zincblende AlAs (F-43m), nearest-neighbor V$_{\mathrm{As}}$–Si$_{\mathrm{Al}}$ pair, q = 0
functional: DFT (r2SCAN)
remark: such values missed their lab check; one k-point can split like atoms by about 0.3 eV
initial-state As 3d binding-energy shift from the perfect crystal (mean over 3 atoms 3.1 Å from the defect's centre): 0.12 eV
initial-state As 3d binding-energy shift from the perfect crystal (mean over 6 atoms 4.0 Å from the defect's centre): 0.11 eV